Compound & Case & Method & Mean length of the stretching bonds [Å] \\
\hline
(101) surface of α-cristobalite SiO$_{2}$ with 4.9 Q³ silanols/nm² & band of the Si-O stretch of OH bonded to Hf and Si (one mode per cell) at the reacting site before the step O-HfCl3* + HCOOH → O-HfCl2(O2CH)* + HCl (earlier: HfCl4 binds at O-H and loses Cl as HCl), 1.6 nm² cell & DFT-PBEsol & 1.685 \\